Calculated properties

Within PBEsol on r²SCAN+rVV10 geometries, perovskite SrTiO$_3$:Ba (1 Ba_Sr per 4 f.u.) (stress-free, space group Pm, pseudocubic axes a ≤ b ≤ c) (remark: this method missed its lab check; a lower form of the perovskite cell exists) is found to have an a-axis high-frequency permittivity ε$_∞$ of 6.29, an ε$_∞$ (E ∥ b) of 6.15 and an ε$_∞$ along c of 6.15.
A surface Ru atom (bonded to 6 Al and 4 Ru, and to 2 C and Co of the adsorbate; 0.1 Å above the adsorbate-free surface's top heavy atom) beside reacted dicobalt hexacarbonyl tert-butylacetylene (split into C10H9Co2O4 (on Al and Ru), 2 × CO (on Ru) and H (on Ru)) on bare RuAl(110) (coverage 1.00 per nm²) was studied in RPBE ΔSCF on r²SCAN+rVV10 geometries (remark: its lab check passed, but had no case like this; its calibration, in a metal, may not carry over; other products may be lower), where its Ru 3d5/2 core-electron binding energy (CEBE) from E$_F$ on a scale anchored to one measured line equals 279.39 eV.
Vacancy-mediated silver diffusion in titanium mononitride [Fm$\bar{3}$m, No. 225] (substitutional on the N site, paired with V_N) was studied in PBEsol on r²SCAN geometries (remark: not checked against measurements), where its vacancy–solute binding energy, positive for attraction equals 0.04 eV.
Within optB88-vdW//rev-vdW-DF2, the reaction SiH2F* → SiHF* + H* on Ir(211) (remark: the same calculation in rev-vdW-DF2 missed its lab check; a pose with a barely broken bond is lower; the saddle is mainly another motion than the bond's breaking) is found to have an activation energy (E$_a$) relative to the adsorbed reactant state of 0.14 eV.